formula & space group & theory & result \\
\hline
Be3SiO5 & #36 & DFT (r2SCAN) & formation energy -2.97 eV per atom \\
ThSiO4 & #88 & DD-r2SCANH with spin-orbit coupling & calculated band gap 8.12 eV \\
AgGdO2 & R-3m & DFT (r2SCAN) & volume 17.2 Å³ per atom \\
Zr4Mg24Li & #217 & DFT (r2SCAN) & volume 22.4 Å³ per atom \\
MnI2 & #122 & r2SCAN+U & net magnetic moment 0.00 μB per atom \\
Rb2CoO3 & Cmcm & r2SCAN+rVV10 & volume 19.4 Å³ per atom \\
ThSeS & #62 & r2SCAN+rVV10 & volume 23.6 Å³ per atom \\
CoMgSe2 & #115 & DFT (r2SCAN) & formation energy -0.86 eV per atom \\